DFT results

## reaction MoCp2* → Mo(Cp)* + (Cp)* on Mo(321)
harmonic transition-state theory on rev-vdW-DF2 results
remark: this method missed its lab check on barriers; the barrier may be too low, as DFT didn't follow the whole path
log10 of the forward rate constant in s⁻¹ (200 °C): 10.6
log10 of the forward rate constant in s⁻¹ (300 °C): 11.0
log10 of the forward rate constant in s⁻¹ (400 °C): 11.3
log10 of the backward rate constant in s⁻¹ (300 °C, per site at unit coverages): 6.4

## reaction cyclo[C(C(C)2)CCC(CH3)(O)CHCH]* → cyclo[C(CC)CCC(CH3)(O)CHCH]* + C* on Ru(10-11)
harmonic transition-state theory on r²SCAN+rVV10//rev-vdW-DF2 results
remark: the same calculation in rev-vdW-DF2 missed its lab check on barriers
log10 of the forward rate constant in s⁻¹ (200 °C): 6.3
log10 of the forward rate constant in s⁻¹ (300 °C): 7.6
log10 of the forward rate constant in s⁻¹ (400 °C): 8.5
log10 of the backward rate constant in s⁻¹ (300 °C, per site at unit coverages): -0.8